First-principles data

We ran r²SCAN+rVV10 on a 4-atom W cluster on bare TiN(111), ending in Ti (unreacted with the surface) (remark: this method missed its lab check; the program warned about an electronic state; the slab's magnetism may be an artefact) and found that its energy of the heaped or upright form less the flat-lying form is 1.44 eV.